Compound  Method  Activation barrier from the separately adsorbed reactants [eV]
the reaction H2O* + O* → 2 OH* on Ru(0001)  RPBE//rev-vdW-DF2  0.57